r²SCAN+SOC gives Hf3Zr3Al2C2 in Cm (remark: doubtful: it includes the strain energy of another functional's geometry) an alloy formation enthalpy from the Cmcm parent compounds Zr3AlC and Hf3AlC of 1.071 meV/atom.